DFT results

According to PBEsol, silver strontium tin chloride (Ag$_2$SrSnCl$_6$) [R3, rhombohedral] has a bulk modulus B of 35 GPa.